## LiV3O3F7 (P1, no. 1)
r2SCAN+U results
magnetic moment: 0.07 μ_B/atom